Compound & Space group & Theory & Result \\
\hline
(0001) C40 NbSi₂ surface & P6₂22, No. 180 & PBEsol & surface energy γ 2.5 J/m2 \\
Bi₂(CO₃)₃ & Cm, No. 8 & HSE06 with spin-orbit coupling & bandgap calculated using HSE06 with SOC 3.71 eV; spin splitting at the top of the valence band with the HSE06 hybrid functional 3 meV; CBM spin splitting (HSE06) 45 meV; HSE06 linear spin-splitting constant α_CBM 0.31 eV Å; relative weight of the Rashba component in the HSE06 conduction-band-edge spin texture 42 %; fraction of the CBM spin texture along a single axis (HSE06) 73 % \\
IrAsTe & P213 & r²SCAN+rVV10 & G 104 GPa; Young's modulus of elasticity 257 GPa \\
Y₄AsSe₃ & P6₃/mmc, No. 194 & PBEsol & enthalpy of formation -1.8 eV atom⁻¹ \\
magnesium titanium nitride MgTi₃N & Pm3̄m, No. 221 & r2SCAN & G 86 GPa; Young's modulus of elasticity 216 GPa \\
lutetium copper tantalum oxide LuCu₆Ta₇O₂₂ & P1̄, No. 2 & r²SCAN+U & bulk elastic modulus 203 GPa \\
ZnGe₄Se₅ & R3m, No. 160 & r²SCAN+rVV10 & volume per atom 23 Å³/atom \\
beryllium molybdenum nitride Be₃MoN₄ & P4̄3m, No. 215 & r2SCAN & enthalpy of formation -0.9 eV atom⁻¹ \\